At the r2SCAN shifted to the HSE06 gap level, RbNaZrO3 (C2/c) shows a refractive index n (λ → ∞) of 1.75, a clamped-ion dielectric permittivity ε(∞) of 3.07, a refractive index n (λ = 589 nm) of 1.78, a birefringence in the long-wavelength limit of 0.082, a birefringence at 589 nm of 0.087 and an Abbe number of 42.

According to r2SCAN shifted to the HSE06 gap, Tl$_2$U$_2$O$_7$ (C2/m, no. 12) has a refractive index n (λ → ∞) of 2.10, a clamped-ion dielectric permittivity ε(∞) of 4.41, a refractive index n (λ = 589 nm) of 2.17, a birefringence in the long-wavelength limit of 0.173, a birefringence at 589 nm of 0.173 and an Abbe number of 19.